Computed values

amorphous 1:2:1 indium-gallium-zinc oxide, O atom (neighbours Zn at 1.91 Å (which has 4 O), Ga at 1.94 Å (4 O), Zn at 2.14 Å (5 O), In at 2.15 Å (6 O); 3.27 Å from the defect) at an O vacancy with two H 2.4 and 2.7 Å away (charge +1; as H2; the missing O was bonded to 1 In, 1 Ga and 1 Zn; the metals nearest to the vacant site are Ga at 2.0 Å, Zn at 2.0 Å, In at 2.9 Å, Ga at 3.1 Å and Ga at 3.2 Å) by r2SCAN meta-GGA (remark: not checked against measurements; a learned potential made the glass; this form is never the stable one in HSE06) → isotropic component of the ¹⁷O hyperfine tensor -28.0 MHz, ¹⁷O hyperfine principal value (smallest in magnitude) -20.0 MHz, principal value of A(¹⁷O) with the second-largest magnitude -20.1 MHz, ¹⁷O hyperfine coupling Azz (largest-magnitude principal value) -44.0 MHz
amorphous In-Ga-Zn oxide (In:Ga:Zn = 1:4:1), O atom (neighbours Ga at 1.86 Å (which has 4 O), Ga at 1.89 Å (5 O), In at 2.08 Å (4 O); 3.21 Å from the defect) at an O vacancy holding one H (charge 0; as H on metal; the missing O was bonded to 1 In and 2 Ga; nearest metals Ga at 1.7 Å, Ga at 2.1 Å, In at 3.0 Å, Ga at 3.2 Å and Ga at 3.3 Å) by r2SCAN meta-GGA (remark: not checked against measurements; a learned potential made the glass; it may ionize in a larger cell; this form is never the stable one in HSE06) → isotropic component of the ¹⁷O hyperfine tensor -52.3 MHz, ¹⁷O hyperfine principal value (smallest in magnitude) -42.9 MHz, principal value of A(¹⁷O) with the second-largest magnitude -43.2 MHz, ¹⁷O hyperfine coupling Azz (largest-magnitude principal value) -70.8 MHz
amorphous 3:1:1 indium-gallium-zinc oxide, O atom (neighbours Ga at 1.85 Å (which has 3 O), In at 2.15 Å (5 O), In at 2.32 Å (5 O), In at 2.34 Å (5 O); 2.86 Å from the defect) at an O vacancy holding one H (charge 0; as H on metal; the missing O was bonded to 2 In and 2 Zn; nearest metals Zn at 1.8 Å, In at 2.1 Å, Zn at 2.5 Å, In at 2.5 Å and Zn at 3.7 Å) by LAK on r²SCAN geometries (remark: not checked against measurements; a learned potential made the glass; it may ionize in a larger cell; this form is never the stable one in HSE06) → isotropic component of the ¹⁷O hyperfine tensor -63.9 MHz, ¹⁷O hyperfine principal value (smallest in magnitude) -55.1 MHz, principal value of A(¹⁷O) with the second-largest magnitude -55.3 MHz, ¹⁷O hyperfine coupling Azz (largest-magnitude principal value) -81.3 MHz
amorphous indium-gallium oxide (1:2 In:Ga), O atom (neighbours Ga at 1.90 Å (which has 4 O), In at 2.21 Å (5 O), In at 2.21 Å (6 O), In at 2.44 Å (4 O); 3.49 Å from the defect) at an O vacancy holding one H (charge 0; as H on metal; the missing O was bonded to 1 In and 2 Ga; nearest metals Ga at 1.7 Å, In at 2.1 Å, Ga at 2.4 Å, In at 3.0 Å and Ga at 3.6 Å) by r2SCAN meta-GGA (remark: not checked against measurements; a learned potential made the glass; it may ionize in a larger cell; this form is never the stable one in HSE06) → isotropic component of the ¹⁷O hyperfine tensor -121 MHz, ¹⁷O hyperfine principal value (smallest in magnitude) -106 MHz, principal value of A(¹⁷O) with the second-largest magnitude -107 MHz, ¹⁷O hyperfine coupling Azz (largest-magnitude principal value) -149 MHz
amorphous InGaZnO4 of low density (4.75 g/cm³), O atom (neighbours Zn at 1.89 Å (which has 4 O), Zn at 1.99 Å (4 O), Zn at 2.01 Å (4 O), In at 2.21 Å (5 O); 3.47 Å from the defect) at an O vacancy holding one H (charge 0; as H on metal; the missing O was bonded to 3 In; nearest metals In at 1.8 Å, In at 2.0 Å, In at 2.2 Å, Zn at 3.1 Å and Zn at 3.3 Å) by r2SCAN meta-GGA (remark: not checked against measurements; a learned potential made the glass; it may ionize in a larger cell; this form is never the stable one in HSE06) → isotropic component of the ¹⁷O hyperfine tensor -37.0 MHz, ¹⁷O hyperfine principal value (smallest in magnitude) -30.5 MHz, principal value of A(¹⁷O) with the second-largest magnitude -30.6 MHz, ¹⁷O hyperfine coupling Azz (largest-magnitude principal value) -50.0 MHz
amorphous gallium-zinc oxide (2:1 Ga:Zn), O atom (neighbours Ga at 1.80 Å (which has 3 O), Zn at 1.98 Å (5 O), Zn at 1.98 Å (5 O); 2.04 Å from the defect) at an O vacancy with one H 3.6 Å away (charge 0; as H on metal; the missing O was bonded to 2 Ga and 1 Zn; the metals nearest to the vacant site are Ga at 1.6 Å, Ga at 1.8 Å, Zn at 2.1 Å, Ga at 3.2 Å and Ga at 3.3 Å) by HSE06 on r²SCAN geometries (remark: not checked against measurements; a learned potential made the glass; this form is never the stable one in HSE06) → isotropic component of the ¹⁷O hyperfine tensor -24.0 MHz, ¹⁷O hyperfine principal value (smallest in magnitude) -10.5 MHz, principal value of A(¹⁷O) with the second-largest magnitude -10.8 MHz, ¹⁷O hyperfine coupling Azz (largest-magnitude principal value) -50.9 MHz
amorphous 5:1:6 indium-gallium-zinc oxide, O atom (neighbours Zn at 1.95 Å (which has 4 O), Zn at 2.07 Å (3 O), In at 2.24 Å (5 O), In at 2.30 Å (6 O); 2.66 Å from the defect) at an O vacancy with one H 2.7 Å away (charge 0; as H on metal; the missing O was bonded to 1 In and 3 Zn; the metals nearest to the vacant site are Zn at 1.9 Å, Zn at 2.0 Å, In at 2.2 Å, Zn at 2.2 Å and Zn at 3.1 Å) by r2SCAN meta-GGA (remark: not checked against measurements; a learned potential made the glass; it may ionize in a larger cell; this form is never the stable one in HSE06) → isotropic component of the ¹⁷O hyperfine tensor -39.8 MHz, ¹⁷O hyperfine principal value (smallest in magnitude) -34.5 MHz, principal value of A(¹⁷O) with the second-largest magnitude -35.4 MHz, ¹⁷O hyperfine coupling Azz (largest-magnitude principal value) -49.6 MHz
amorphous indium-gallium oxide (1:1 In:Ga), O atom (neighbours In at 2.04 Å (which has 3 O), In at 2.07 Å (5 O), In at 2.10 Å (6 O); 2.98 Å from the defect) at an O vacancy with one H 3.2 Å away (charge 0; as H on metal; the missing O was bonded to 1 In and 2 Ga; the metals nearest to the vacant site are In at 1.6 Å, Ga at 2.0 Å, Ga at 2.7 Å, Ga at 3.5 Å and In at 3.7 Å) by HSE06 on r²SCAN geometries (remark: not checked against measurements; a learned potential made the glass; this form is never the stable one in HSE06) → isotropic component of the ¹⁷O hyperfine tensor -39.7 MHz, ¹⁷O hyperfine principal value (smallest in magnitude) -27.1 MHz, principal value of A(¹⁷O) with the second-largest magnitude -27.4 MHz, ¹⁷O hyperfine coupling Azz (largest-magnitude principal value) -64.5 MHz
amorphous 2:1:3 indium-gallium-zinc oxide, O atom (neighbours Zn at 1.99 Å (which has 4 O), Zn at 2.01 Å (4 O), In at 2.13 Å (6 O), In at 2.24 Å (5 O); 3.48 Å from the defect) at an O vacancy with one H 2.1 Å away (charge 0; as H on metal; the missing O was bonded to 2 In, 1 Ga and 1 Zn; the metals nearest to the vacant site are In at 1.7 Å, In at 1.8 Å, Ga at 2.5 Å, Zn at 2.6 Å and Zn at 3.2 Å) by LAK on r²SCAN geometries (remark: not checked against measurements; a learned potential made the glass; this form is never the stable one in HSE06) → isotropic component of the ¹⁷O hyperfine tensor -28.8 MHz, ¹⁷O hyperfine principal value (smallest in magnitude) -19.6 MHz, principal value of A(¹⁷O) with the second-largest magnitude -19.8 MHz, ¹⁷O hyperfine coupling Azz (largest-magnitude principal value) -46.9 MHz
amorphous In-Zn oxide (In:Zn = 1:3), O atom (neighbours Zn at 1.87 Å (which has 3 O), Zn at 1.94 Å (4 O), Zn at 2.03 Å (4 O), Zn at 2.04 Å (4 O); 2.04 Å from the defect) at an O vacancy holding one H (charge 0; as H on metal; the missing O was bonded to 4 Zn; nearest metals Zn at 1.9 Å, Zn at 2.1 Å, Zn at 2.1 Å, Zn at 2.7 Å and Zn at 3.3 Å) by r2SCAN meta-GGA (remark: not checked against measurements; a learned potential made the glass; the structure isn't a minimum in HSE06; it may ionize in a larger cell; this form is never the stable one in HSE06) → isotropic component of the ¹⁷O hyperfine tensor -32.1 MHz, ¹⁷O hyperfine principal value (smallest in magnitude) -24.9 MHz, principal value of A(¹⁷O) with the second-largest magnitude -25.1 MHz, ¹⁷O hyperfine coupling Azz (largest-magnitude principal value) -46.5 MHz
amorphous gallium-zinc oxide (1:2 Ga:Zn), O atom (neighbours Ga at 1.89 Å (which has 3 O), Zn at 1.99 Å (4 O), Zn at 2.03 Å (5 O), Zn at 2.22 Å (4 O); 3.15 Å from the defect) at an O vacancy (charge +1; the missing O was bonded to 2 Ga and 1 Zn; nearest metals Zn at 1.4 Å, Ga at 2.1 Å, Ga at 2.5 Å, Ga at 2.7 Å and Ga at 3.3 Å) by LAK on r²SCAN geometries (remark: not checked against measurements; a learned potential made the glass; this form is never the stable one in HSE06) → isotropic component of the ¹⁷O hyperfine tensor -55.1 MHz, ¹⁷O hyperfine principal value (smallest in magnitude) -40.8 MHz, principal value of A(¹⁷O) with the second-largest magnitude -41.3 MHz, ¹⁷O hyperfine coupling Azz (largest-magnitude principal value) -83.1 MHz
amorphous 1:3:6 indium-gallium-zinc oxide, O atom (neighbours Zn at 1.95 Å (which has 4 O), Zn at 2.00 Å (4 O), Zn at 2.11 Å (4 O), In at 2.52 Å (4 O); 4.33 Å from the defect) at an O vacancy holding one H (charge 0; as H on metal; the missing O was bonded to 1 In, 1 Ga and 2 Zn; nearest metals Ga at 1.9 Å, Zn at 2.0 Å, Zn at 2.3 Å, In at 2.8 Å and Ga at 3.6 Å) by r2SCAN meta-GGA (remark: not checked against measurements; a learned potential made the glass; it may ionize in a larger cell; this form is never the stable one in HSE06) → isotropic component of the ¹⁷O hyperfine tensor -147 MHz, ¹⁷O hyperfine principal value (smallest in magnitude) -134 MHz, principal value of A(¹⁷O) with the second-largest magnitude -134 MHz, ¹⁷O hyperfine coupling Azz (largest-magnitude principal value) -174 MHz
amorphous In-Ga-Zn oxide (In:Ga:Zn = 2:3:1), O atom (neighbours Ga at 1.95 Å (which has 5 O), In at 2.17 Å (4 O), In at 2.26 Å (5 O), In at 2.34 Å (6 O); 2.74 Å from the defect) at an O vacancy holding one H (charge 0; as H on metal; the missing O was bonded to 2 In and 2 Ga; nearest metals Ga at 2.0 Å, In at 2.1 Å, Ga at 2.2 Å, In at 2.2 Å and Zn at 3.4 Å) by LAK on r²SCAN geometries (remark: not checked against measurements; a learned potential made the glass; it may ionize in a larger cell; this form is never the stable one in HSE06) → isotropic component of the ¹⁷O hyperfine tensor -64.3 MHz, ¹⁷O hyperfine principal value (smallest in magnitude) -53.3 MHz, principal value of A(¹⁷O) with the second-largest magnitude -53.6 MHz, ¹⁷O hyperfine coupling Azz (largest-magnitude principal value) -86.0 MHz
amorphous In-Ga oxide (In:Ga = 1:5), O atom (neighbours Ga at 1.89 Å (which has 4 O), Ga at 1.92 Å (5 O), Ga at 2.07 Å (4 O); 2.68 Å from the defect) at an O vacancy with one H 3.3 Å away (charge 0; as H on metal; the missing O was bonded to 3 Ga; the metals nearest to the vacant site are Ga at 1.4 Å, Ga at 1.8 Å, Ga at 2.2 Å, Ga at 3.2 Å and Ga at 3.6 Å) by LAK on r²SCAN geometries (remark: not checked against measurements; a learned potential made the glass; this form is never the stable one in HSE06) → isotropic component of the ¹⁷O hyperfine tensor -82.0 MHz, ¹⁷O hyperfine principal value (smallest in magnitude) -71.0 MHz, principal value of A(¹⁷O) with the second-largest magnitude -71.0 MHz, ¹⁷O hyperfine coupling Azz (largest-magnitude principal value) -103 MHz
amorphous gallium-zinc oxide (5:1 Ga:Zn), O atom (neighbours Ga at 1.84 Å (which has 4 O), Ga at 1.86 Å (3 O), Zn at 2.00 Å (4 O); 2.42 Å from the defect) at an O vacancy holding one H (charge 0; as H on metal; the missing O was bonded to 2 Ga and 1 Zn; nearest metals Ga at 1.8 Å, Zn at 2.0 Å, Ga at 2.2 Å, Ga at 2.6 Å and Ga at 2.8 Å) by LAK on r²SCAN geometries (remark: not checked against measurements; a learned potential made the glass; it may ionize in a larger cell; this form is never the stable one in HSE06) → isotropic component of the ¹⁷O hyperfine tensor -47.3 MHz, ¹⁷O hyperfine principal value (smallest in magnitude) -38.1 MHz, principal value of A(¹⁷O) with the second-largest magnitude -38.3 MHz, ¹⁷O hyperfine coupling Azz (largest-magnitude principal value) -65.4 MHz